formula; space group; case; lab value; theory; remark; magnetic moment [μB per atom]
CoPtF6; R-3; +1.6% biaxial strain in the (10-10) plane, other dimensions held; -; r2SCAN+rVV10; -; 0.38
tetragonal Ag2CoAl3; No. 123; -; -; DFT-LDA; -; 0.06
rhombohedral RbCrS2; No. 160; +2% isotropic strain within the (10-10) plane; -; revTPSS; -; 0.75
hexagonal Hf2CrN; No. 194; -; -; HSE; not the ground state; 1.05
Mn2RhIn; F-43m; -; -; GGA-PBEsol; not the ground state; 1.87
cubic NiGaP; No. 216; keeping the NiAlP lattice; -; HSE; -; 0.00
CsAg2CeCl6; R3; on the lattice of CsNa2CeCl6; -; r²SCAN; -; 0.10
tetragonal PrAgGa2Al; No. 119; -; -; GGA-PBEsol; -; 0.44
TaVIr2O8; Immm; -1% biaxial strain in the (001) plane; -; HSE; -; 0.00
tetragonal MnCoAl4; No. 123; -; -; HSE; -; 0.27
RuSi; P4/nmm; on the lattice of PtSi; -; r²SCAN; -; 0.35
orthorhombic Ru3CoNi2; No. 47; -; -; GGA-PBEsol; -; 0.23
CaMn2P2; P-3m1; +1.5% uniaxial strain along [0001], other dimensions held; -; HISS; -; 2.00
hexagonal Mn3Ge; -; uniaxial ε_[0001] = -2.25%, ε_⊥ = 0; unstrained Mn3Ge (D0_22, I4/mmm): saturation moment per atom 0.23 μB (298 K, composition Mn3.4Ge); GGA-PBEsol; -; 1.06
tetragonal TiRhNi2; No. 139; keeping the TiRhCu2 lattice; -; r2SCAN+rVV10; -; 0.29
rhombohedral LiRuBr6; No. 148; -; -; HSE; not the ground state; 0.38